DFT results

* CuO<sub>3</sub>Os [R-3c]: PBE electronic density of states near the Fermi level (within about 0.4 eV) 0.706 states/eV per atom
* TaNb3Se8 [P3m1]: GFN1-xTB (tight binding) electronic density of states near the Fermi level (within about 0.4 eV) 0.983 states/eV per atom
* BiCo<sub>2</sub>CuO<sub>4</sub> [P-1], palladium atom occupying a copper lattice site, 1/4 substitution: r²SCAN+rVV10 (remark: doubtful) electronic density of states near the Fermi level (within about 0.4 eV) 0.218 states/eV per atom
* Janus PtSSe [P3m1], neutral platinum vacancy, supercell of 27 atoms: PBE (remark: doubtful) electronic density of states near the Fermi level (within about 0.4 eV) 0.254 states/eV per atom
* GeSiTa [P3<sub>2</sub>12], vanadium atom occupying a tantalum lattice site, 1/9 substitution: PBE electronic density of states near the Fermi level (within about 0.4 eV) 0.339 states/eV per atom
* cubic Laves phase HfW<sub>2</sub>, yttrium atom occupying a hafnium lattice site, 1/8 substitution: PBE electronic density of states near the Fermi level (within about 0.4 eV) 0.520 states/eV per atom
* Hf<sub>3</sub>SnZr<sub>2</sub> [Pmm2], yttrium atom occupying a zirconium lattice site (site 3 of 3), 1/8 substitution: vdW-DF-cx electronic density of states near the Fermi level (within about 0.4 eV) 0.947 states/eV per atom
* ordered NbS<sub>1.5</sub>Se<sub>0.5</sub> [P-6m2], neutral niobium vacancy (site 1 of 3), supercell of 36 atoms: PBE+D3(BJ) (remark: doubtful) electronic density of states near the Fermi level (within about 0.4 eV) 0.697 states/eV per atom